{"formula": "L12 InZr₃", "case": "r2SCAN lattice parameters and atomic positions", "xc": "r2SCAN", "ρλ at constant λ [×10⁻¹⁶ Ω m²]": 14.9}
{"formula": "hydroxylated (101) surface of α-cristobalite SiO₂, 4.9 OH nm⁻², all single silanols", "case": "reaction O-Hf(C5H5)(NMe2)2* → O-HfH(C5H5)(NMe2)* + MeN=CH2 (β-hydride elimination; following O-H* + HfCp(NMe2)3 → O-Hf(C5H5)(NMe2)2* + HNMe2; the grafted Hf is bonded to one O of the surface), lateral cell area of 1.63 nm²", "xc": "RPBE//r2SCAN+rVV10", "remark": "not checked against measurements; a lower path may exist", "ΔE‡ [eV]": 2.03, "reverse barrier from the adsorbed products [eV]": 0.77, "overall energy barrier including desorption (largest rise from any state to a later one) [eV]": 2.03}
{"formula": "vacancy–substitutional complex V_S–Zr_W in a freestanding 2H-WS₂ sheet", "xc": "dielectric-dependent range-separated hybrid r2SCAN", "remark": "depends on the cell's size; such values missed their lab check", "(+/0) level relative to the valence band maximum [eV]": 0.16, "(+/0) level's depth below the conduction band minimum [eV]": 2.77, "absolute (+1/0) transition level (vacuum level = 0) [eV]": -6.27}
{"formula": "gas-phase dissociative ionization e⁻ + SiMeF3 → SiF3 + CH3⁺ + 2 e⁻", "xc": "r2SCAN-D4//ωB97X-D3(BJ)", "remark": "not checked against measurements", "thermodynamic threshold energy at 0 K [eV]": 14.20}
{"formula": "monoclinic ZrO2", "sg": "P21/c", "case": "interstitial O, charge +1, spin 1/2, about C1 symmetry, nucleus: Zr with 8 O at 2.10 to 2.30 Å, 2.19 Å from the atom with the most spin", "xc": "PBEsol on HSE06 geometries", "remark": "this charge is never the stable one; the isotropic part is numerically unsure by about 3 MHz; the isotropic part lacks core polarization", "isotropic ⁹¹Zr HFCC [MHz]": 7.08}
{"formula": "W substituting for Al at the Σ3 (112)[1-10] symmetric tilt grain boundary in CsCl-type RuAl", "case": "1.15 solute atoms per nm²", "xc": "RPBE", "remark": "not checked against measurements", "most-stable-site segregation energy, bulk RuAl same-site reference, negative when bound [eV]": -0.30}
{"formula": "TiHNCl* → TiNCl* + H* on N/Ti-terminated TiN(100)", "xc": "harmonic transition-state theory on RPBE//rev-vdW-DF2", "log₁₀ of the forward rate constant kf (s⁻¹) at 200 °C": -3.9, "log₁₀ of the forward rate constant kf (s⁻¹) at 300 °C": -0.9, "log₁₀ of the forward rate constant kf (s⁻¹) at 400 °C": 1.3, "common logarithm of the rate constant of the back reaction in s⁻¹ per site, at 300 °C and unit coverages": 8.0}
{"formula": "amorphous InGaZnO4 of low density (4.75 g/cm³)", "case": "O atom (bonded to 1 In, 1 Ga and 1 Zn; 2.73 Å from the defect) at interstitial H (charge +1; as a hydroxyl; nearest metals In at 2.6 Å, In at 2.6 Å, Zn at 2.8 Å, In at 2.8 Å and Zn at 3.0 Å)", "xc": "r2SCAN", "remark": "such values missed their lab check; a learned potential made the glass; the sign means little, as η is near 1", "nuclear quadrupole coupling constant C_Q of ¹⁷O [MHz]": -4.35, "EFG asymmetry parameter η": 0.94}
{"formula": "the aqueous half-reaction [Sn(C6H4O2)(OH)2(H2O)2] + 2 H⁺ + 2 e⁻ ⇌ [Sn(C6H4O2)(H2O)2] + 2 H2O", "case": "ligand, in any protonation state: catecholate", "xc": "PBE0-D3(BJ)/SMD//B3LYP-D4 with no outer waters", "remark": "the same calculation in ωB97M-V/SMD missed its lab check; the method's mean absolute error on like measurements is 0.38 V", "standard potential E° vs. SHE [V]": 0.39}
{"formula": "gaseous C5F12", "case": "name: perfluoropentane", "xc": "r2SCAN-D4//ωB97X-D3(BJ)", "remark": "this method's mean absolute error is over its lab check's limit", "VIE [eV]": 11.57}
{"formula": "Ni3Sb", "sg": "Pmmn", "case": "with the a axis shorter than b", "xc": "r2SCAN with spin–orbit coupling + Boltzmann transport", "remark": "the same calculation in r2SCAN missed its lab check", "electron mean free path λ along a at 295 K, from the ρλ product and the phonon-limited resistivity [nm]": 7.56, "λb at 295 K, electron mean free path from (ρλ)_b/ρph,b [nm]": 7.39, "c-axis electron mean free path at 295 K, ρλ/ρph [nm]": 7.40, "electron mean free path along [100], weighted by contribution to the current, at 295 K [nm]": 7.99, "b-axis electron mean free path at 295 K (current-weighted average) [nm]": 8.00, "λe along c (current-weighted, T = 295 K) [nm]": 7.85}
{"formula": "amorphous In-Zn oxide (In:Zn = 2:1)", "case": "H atom (neighbours Zn at 1.72 Å (which has 4 O); nearest O at 2.31 and 2.35 Å) with the most spin in its sphere at interstitial H (charge 0; as H on metal; nearest metals Zn at 1.7 Å, Zn at 2.4 Å, In at 2.8 Å, In at 3.1 Å and Zn at 3.2 Å)", "xc": "HSE06 on r2SCAN geometries", "remark": "a learned potential made the glass; the structure isn't a minimum in HSE06; this form is never the stable one in HSE06", "A_iso(¹H) [MHz]": 1020, "¹H A-tensor principal value (smallest by absolute value) [MHz]": 1019, "intermediate-magnitude principal value of the ¹H hyperfine tensor [MHz]": 1020, "largest-magnitude eigenvalue of the ¹H hyperfine matrix [MHz]": 1021}
{"formula": "otherwise H-covered Si(110)", "case": "reaction In(CH3)3(g) → In(CH3)2* + CH3* (dissociative adsorption) at two bonded surface atoms (bare Si and bare Si), 1.25 nm² cell", "xc": "RPBE//r2SCAN+rVV10", "remark": "not checked against measurements", "precursor-state adsorption energy before reaction (negative = bound) [eV]": 0.06, "energy of the product relative to the separated reactants [eV]": -2.04}
{"formula": "CH₂NH₂* → CH₂NH* + H* on Mo(110)", "xc": "rev-vdW-DF2", "remark": "not checked against measurements", "reaction energy E_rxn, non-interacting separate adsorbates [eV]": -0.86}
{"formula": "clean C54-TiSi₂(001)", "case": "MoCl5 adsorbed on a full inhibitor layer of (dimethylamino)trimethylsilane (bound by SiMe3(NMe2) → SiC3H9* + C2H6N*; 1.3 per nm²), slab cell with a surface area of 1.57 nm²", "xc": "transition-state theory on r2SCAN+rVV10", "remark": "not checked against measurements; the slab has a lower form; with estimated vibrations", "Arrhenius parameter Ea of molecular desorption at 400 °C [eV]": 6.74, "log10 of the frequency factor for molecular desorption in s⁻¹ at 400 °C": 19.4, "250 °C rate constant for desorption as the intact molecule, as log10(k/s⁻¹)": -45.6, "400 °C rate constant for desorption as the intact molecule, as log10(k/s⁻¹)": -31.1, "550 °C rate constant for desorption as the intact molecule, as log10(k/s⁻¹)": -21.9}
{"formula": "gas-phase ion-pair formation e⁻ + SiMe2(SH) → SiMe(SH)⁺ + CH3⁻ + e⁻", "xc": "ωB97M-V//ωB97X-D3(BJ)", "remark": "not checked against measurements", "thermodynamic threshold energy at 0 K [eV]": 10.29}
{"formula": "dinickel silicide (Ni₂Si)", "sg": "Pnma", "case": "O interstitial, p(H₂O) = p(H₂) = 1 bar, assuming no compound formation", "xc": "r2SCAN", "remark": "not checked against measurements", "log10 of the equilibrium concentration of dissolved O in atoms per host atom at 100 °C": -34.3, "log10 of the equilibrium concentration of dissolved O in atoms per host atom at 400 °C": -20.0, "log10 of the equilibrium concentration of dissolved O in atoms per host atom at 800 °C": -13.2}
{"formula": "amorphous In-Ga-Zn oxide (In:Ga:Zn = 2:2:1)", "case": "O atom (bonded to 3 In and 1 Ga; 3.63 Å from the defect) at interstitial H (charge -1; as a hydroxyl; nearest metals Zn at 2.5 Å, In at 2.7 Å, In at 2.8 Å, Ga at 2.9 Å and Zn at 2.9 Å)", "xc": "r2SCAN", "remark": "not checked against measurements; a learned potential made the glass; it may ionize in a larger cell; metals trap two of the electrons, and in HSE06 such forms are almost never as stable as charge +1; includes a lasting rearrangement of the glass; without the cell's charged background, about 0.2 eV higher per unit of positive charge; with the core hole its sign may differ", "initial-state contribution to the O 1s binding energy shift from the average over O atoms in the defect-free film [eV]": 0.22, "change in the atom's initial-state O 1s binding energy on introducing the defect [eV]": 0.24}
{"formula": "Si₄O₅N₂ (amorphous)", "case": "reaction Si-N + NH3 → Si-NH2 + H-N of one molecule with one Si-N bond, on average for 3 bonds taken as representative", "xc": "r2SCAN on r2SCAN+rVV10 geometries", "remark": "barely checked against measurements; a learned potential made the glass; probably about 0.2 eV too low, to judge by coupled cluster on molecules; at some sites the attacked bond doesn't fully break; at some sites a higher saddle may lie on the way", "relative TS energy ΔETS (w.r.t. the gas-phase reactant and guest-free glass) [eV]": 2.49}
{"formula": "clean c-TaN(100) substrate, distorted, after Si₂Cl₆ adsorption", "case": "adsorbed as the whole molecule, 0.65 per square nanometre", "xc": "r2SCAN+rVV10", "remark": "partly dissociated, with a bond stretched by over 18%; the thin slab distorts; the surface is metastable, as it has a lower form", "deformation energy of the substrate [eV]": 0.88, "adsorbate contribution to the deformation energy [eV]": 6.97, "interaction energy (E_int) of the distorted fragments, adsorbate and surface [eV]": -12.91, "nonlocal dispersion component of E_ads [eV]": -1.01}
{"formula": "V_O near the a-Al₂O₃/β-Ga₂O₃(2̄01) interface", "case": "0.8 Å into the β-Ga2O3 from interface 2, at a site bonded to 3 Ga", "xc": "TASK", "remark": "one site in one model; a metastable level in HSE06; the same calculation in HSE06 missed its lab check", "(+1/0) charge transition level above the VBM of β-Ga₂O₃ [eV]": 2.05}
{"formula": "bare ruthenium(0001)", "case": "reaction [C2H2N3]H* + HfCl4 → [C2H2N3]HfCl3* + HCl at a full inhibitor layer of 1,2,4-triazole (bound by triazole → C2H3N3*; 3.8 per nm²), slab cell with a surface area of 1.57 nm²", "xc": "r2SCAN+rVV10", "remark": "not checked against measurements", "overall energy change of reaction from isolated reactants to isolated products [eV]": -0.86}
{"formula": "an isolated pair of neutral Xe atoms", "case": "lowest electronic state found, relative to the separate atoms", "xc": "scalar-relativistic ωB97M-V", "remark": "the same calculation in r2SCAN missed its lab check on noble gases' repulsion below 80 eV", "two-body interaction energy at 0.8 Å separation [eV]": 829.2, "two-body interaction energy at 0.9 Å separation [eV]": 540.9, "two-body interaction energy at 1 Å separation [eV]": 360.3, "two-body interaction energy at 1.1 Å separation [eV]": 248.0, "two-body interaction energy at 1.2 Å separation [eV]": 175.9, "two-body interaction energy at 1.3 Å separation [eV]": 127.5}
{"formula": "baddeleyite-type hafnium oxide", "case": "O vacancy paired with Sn incorporated on the Hf sublattice, charge -1, spin 1/2, on the O site with 3 Hf at a mean 2.08 Å, about C1 symmetry, nucleus: Hf with 6 O at 2.03 to 2.24 Å, 3.0 Å from the atom with the most spin", "xc": "HSE06", "remark": "the isotropic part lacks core polarization", "smallest-magnitude principal value of the ¹⁷⁷Hf hyperfine tensor [MHz]": 42.8, "¹⁷⁷Hf HFC principal value Aii (second largest in magnitude) [MHz]": 45.9, "hafnium-177 hyperfine interaction tensor eigenvalue farthest from zero [MHz]": 67.4}
{"formula": "an isolated pair of neutral He and Bi atoms", "case": "lowest electronic state found, relative to the separate atoms", "xc": "scalar-relativistic ωB97M-V", "remark": "not checked against measurements; lacks spin-orbit coupling, which matters here", "two-body interaction energy at 0.6 Å separation [eV]": 176.4, "two-body interaction energy at 0.7 Å separation [eV]": 109.7, "two-body interaction energy at 0.8 Å separation [eV]": 70.04, "two-body interaction energy at 0.9 Å separation [eV]": 45.22, "two-body interaction energy at 1 Å separation [eV]": 29.46, "two-body interaction energy at 1.1 Å separation [eV]": 19.40}
{"formula": "aluminum nitride (AlN)", "case": "N vacancy paired with an Al vacancy, charge +1, spin 1/2, about C1 symmetry, nucleus: Al with 4 N at 1.88 to 1.90 Å, 4.62 Å from the atom with the most spin", "xc": "PBEsol on HSE06 geometries", "aluminum-27 nuclear quadrupole coupling eQV_zz/h [MHz]": 1.81, "integrated spin magnetization in the atom's Voronoi volume [electrons]": 0.004}
{"formula": "gaseous CH3NHNH", "xc": "ωB97M-V//ωB97X-D3(BJ)", "remark": "not checked against measurements; the ion is at best metastable", "EA_adiab [eV]": -0.18}
{"formula": "Si₂H₆/CoSi₂(111) (Si-terminated)", "xc": "detailed balance with unit sticking on optB88-vdW//rev-vdW-DF2", "remark": "the same calculation in rev-vdW-DF2 missed its lab check on binding energies; an adsorbed state has a lower form, perhaps behind a barrier", "common logarithm of the desorption rate coefficient k_des in s⁻¹ at 200 °C": 11.0, "common logarithm of the desorption rate coefficient k_des in s⁻¹ at 300 °C": 11.6, "common logarithm of the desorption rate coefficient k_des in s⁻¹ at 400 °C": 12.0}
{"formula": "amorphous Si3N4 with 4.3 NH2 and 4.3 NH per nm²", "case": "methoxo(methyl)bis(methylcyclopentadienyl)hafnium adsorbed on a full inhibitor layer of acetic acid (bound by AcOH + NH2* → C2H3O2* + NH3; 4.3 per nm²), less one molecule per cell,, 1.16 nm² cell, gas at 10 Pa", "xc": "transition-state theory on HSE06-D3(BJ)//r2SCAN+rVV10", "remark": "not checked against measurements; one patch of a glass that a learned potential made; the slab has a lower form; with estimated vibrations", "log10 θeq of the intact molecule at 250 °C, neglecting reactions": -5.1}
{"formula": "gas-phase reaction TiEt(NMe2)3 → TiH(NMe2)3 + C2H4", "xc": "transition-state theory on PBE0-D3(BJ)", "remark": "not checked against measurements", "common logarithm of the unimolecular rate coefficient in the high-pressure limit (s⁻¹), 200 °C": -5.3, "common logarithm of the unimolecular rate coefficient in the high-pressure limit (s⁻¹), 300 °C": -2.1, "common logarithm of the unimolecular rate coefficient in the high-pressure limit (s⁻¹), 400 °C": 0.1}
{"formula": "rutile-structured TiO₂ with Ta-for-Ti and N-for-O substitutions (2 and 2, respectively, per 8-f.u. supercell)", "case": "lowest-energy configuration in the search, zero-stress geometry, symmetry P1, a ≤ b along the parent rutile axes", "xc": "PBEsol", "remark": "the same calculation in r2SCAN+rVV10 missed its lab check; the cell is polar, so this may be a frozen ferroelectric's response; undoped rutile TiO2 comes out much too soft", "soft-mode wavenumber along a [cm^-1]": 42, "polar soft-mode frequency ωSM along b [cm^-1]": 48, "soft-mode frequency (E ∥ c) [cm^-1]": 105, "relative contribution of the soft mode to the lattice dielectric constant along a": 0.16, "Δε_soft/ε_ion along b": 0.20, "fractional soft-mode contribution to ε_ion along c": 0.12}
{"formula": "free pair of neutral silicon and mercury atoms", "case": "lowest of the calculated electronic states", "xc": "scalar-relativistic r2SCAN", "HOMO level at 1.2 Å separation [eV]": -5.72, "HOMO level at 1.3 Å separation [eV]": -5.51, "HOMO level at 1.4 Å separation [eV]": -5.37, "HOMO level at 1.5 Å separation [eV]": -5.28, "HOMO level at 1.6 Å separation [eV]": -5.20, "HOMO level at 1.8 Å separation [eV]": -5.07}